HSE run on wurtzite ZnO (P63mc), In on Zn's site next to a vacancy of Zn, charge +1, spin 1, about Cs symmetry, nucleus: Zn with 4 O at 1.94 to 2.00 Å, 2.0 Å from the atom with the most spin, mean of 2 alike, the higher in isotropic coupling's size of 2 such (remark: the isotropic part lacks core polarization) finished: principal ⁶⁷Zn hyperfine value (smallest in size) = -8.57 MHz, principal ⁶⁷Zn hyperfine value (middle in size) = -9.12 MHz, principal ⁶⁷Zn hyperfine value (largest in size) = -11.7 MHz